Simulation summary

We ran MACE-MPA-0 (machine-learned potential) on IrPtGe2Si2 (R-3m) (-1.2% biaxial strain in the (0001) plane) and found that its E$_{strain}$ is 2.322 meV atom⁻¹ and its average in-plane stress (tensile positive) is -1.812 GPa.
When VAuF$_6$ (R-3) (+2% [0001] uniaxial strain) is calculated with GGA-PBEsol, the E$_{strain}$ is 0.002 meV atom⁻¹ and the uniaxial stress (tension positive) is 0.273 GPa.
When wurtzite GaAs (P6$_3$mc) (applied [0001]–[1-100] shear of +1.8%) is calculated with bond-order (force field), the E$_{strain}$ is 0.867 meV atom⁻¹ and the τ is 0.676 GPa.
We ran r²SCAN on orthorhombic TaLaO$_4$ (+1.5% [100] uniaxial strain) and found that its E$_{strain}$ is 2.992 meV atom⁻¹ and its uniaxial stress (tension positive) is 4.758 GPa.
We ran PET-OMAD-S (machine-learned potential) on AuMgSb (F-43m) ((001)-plane biaxial strain: +2%, cell clamped out of plane) and found that its E$_{strain}$ is 7.705 meV atom⁻¹ and its average in-plane stress (tensile positive) is 2.653 GPa.
We ran MACE-MPA-0 (machine-learned potential) on AgAu5In4Sb4 (P-1) (+1.5% biaxial strain in the (100) plane, other dimensions held) and found that its E$_{strain}$ is 3.998 meV atom⁻¹ and its average in-plane stress (tensile positive) is 1.619 GPa.
We ran PET-OMAD-S (machine-learned potential) on Cu$_2$CaO$_3$ (Pmmn) (+1.5% [100] uniaxial strain) and found that its E$_{strain}$ is 1.156 meV atom⁻¹ and its uniaxial stress (tension positive) is 2.124 GPa.
When an atomically thin sheet of Pt$_3$S$_2$Te$_2$Se$_2$ (biaxially strained in plane by +1%) is calculated with r²SCAN, the E$_{strain}$ is 2.430 meV atom⁻¹ and the average in-plane stress (tensile positive) is 0.992 N/m.
When Bi$_3$Ba$_6$N$_2$ (I4/mmm) (+2% [110] uniaxial strain) is calculated with PET-MAD-S 1.6 (machine-learned potential), the E$_{strain}$ is 2.191 meV atom⁻¹ and the uniaxial stress (tension positive) is 0.919 GPa.
We ran PET-MAD-S 1.6 (machine-learned potential) on V2CoIrSi2 (P-4m2) (+2% uniaxial strain along [110], other dimensions held) and found that its E$_{strain}$ is 5.372 meV atom⁻¹ and its uniaxial stress (tension positive) is 5.741 GPa.
We ran PET-OMat-S (machine-learned potential) on open-framework Si (Si24) (Cmcm) (+1.12% shear strain between [010] and [100]) and found that its E$_{strain}$ is 0.387 meV atom⁻¹ and its τ is 0.507 GPa.
When Zn$_5$Cu$_4$ (I4/mmm) ((001)-plane biaxial strain: +2%, cell clamped out of plane) is calculated with r²SCAN (remark: doubtful), the E$_{strain}$ is 7.800 meV atom⁻¹.
We ran EAM (force field) on Fe2Pd3Pt2Ni (Amm2) (-1.5% uniaxial strain along [010]) and found that its E$_{strain}$ is 1.526 meV atom⁻¹ and its uniaxial stress (tension positive) is -2.465 GPa.
We ran MACE-MPA-0 (machine-learned potential) on CrRb$_3$Te$_4$ (I-43m) (-0.5% equibiaxial strain in (001)) and found that its E$_{strain}$ is 0.166 meV atom⁻¹ and its average in-plane stress (tensile positive) is -0.120 GPa.
When SnGe$_5$Pb$_2$ (Pmm2) (-2.25% [001] uniaxial strain, lateral dimensions fixed) is calculated with MACE-MPA-0 (machine-learned potential), the E$_{strain}$ is 2.661 meV atom⁻¹ and the uniaxial stress (tension positive) is -1.339 GPa.
When Cu$_3$AsS$_4$ (P-43m) (+3% [001] uniaxial strain, lateral dimensions fixed) is calculated with r²SCAN (remark: doubtful), the E$_{strain}$ is 4.938 meV atom⁻¹.
We ran PET-OMat-S (machine-learned potential) on C$_3$Si$_7$ (Cm) (+0.8% equibiaxial strain in (001)) and found that its E$_{strain}$ is 1.310 meV atom⁻¹ and its average in-plane stress (tensile positive) is 1.954 GPa.
When InAgTeS (I2$_1$2$_1$2$_1$) (+2% [100] uniaxial strain, lateral dimensions fixed) is calculated with PET-MAD-S 1.6+D3(BJ) (machine-learned potential), the E$_{strain}$ is 1.737 meV atom⁻¹ and the uniaxial stress (tension positive) is 0.980 GPa.
We ran CHGNet 0.3.0 (machine-learned potential) on Li$_2$Au$_2$La (I4/mmm) (+1.6% equibiaxial strain in (001)) (remark: doubtful: it relaxed to a cell whose proportions differ from the given one's by over 8%) and found that its E$_{strain}$ is 1.999 meV atom⁻¹ and its average in-plane stress (tensile positive) is 0.901 GPa.
We ran MACE-MPA-0 (machine-learned potential) on MnFeSn (Pnma) (-2.4% biaxial strain in the (001) plane) and found that its E$_{strain}$ is 11.57 meV atom⁻¹ and its average in-plane stress (tensile positive) is -3.584 GPa.
We ran r2SCAN+rVV10 on PbGe$_3$SSe$_3$ (Cm) (-1.5% [010] uniaxial strain) and found that its E$_{strain}$ is 0.983 meV atom⁻¹ and its uniaxial stress (tension positive) is -0.867 GPa.
When wurtzite GaP (applied [1-100]–[0001] shear of +4.5%) is calculated with GFN1-xTB (tight binding), the E$_{strain}$ is 4.559 meV atom⁻¹ and the τ is 1.448 GPa.
When kesterite Cu2ZnSnSe4 (I-4) (+2.25% biaxial strain in the (110) plane) is calculated with SG4, the E$_{strain}$ is 7.462 meV atom⁻¹ and the average in-plane stress (tensile positive) is 2.402 GPa.
When Mn$_4$N (Pm-3m) (-1.5% equibiaxial strain in (110)) is calculated with SevenNet-l3i5 (machine-learned potential), the E$_{strain}$ is 3.843 meV atom⁻¹ and the average in-plane stress (tensile positive) is -4.216 GPa.